Calculated properties

Co3NiCu8 in P-3m1 | PET-OMat-S (machine-learned potential) | ΔEf: 0.08 eV per atom
Ti2Mo2Ru intermetallic in I4/mmm | LDA (remark: doubtful: it includes the strain energy of another functional's geometry) | ΔEf: -0.44 eV per atom
Ti2TaSi2 in P4/mbm | MS-PBEl | ΔEf: -0.71 eV per atom
Cu2GaAl2 intermetallic in P-3m1 | PBEsol | ΔEf: -0.13 eV per atom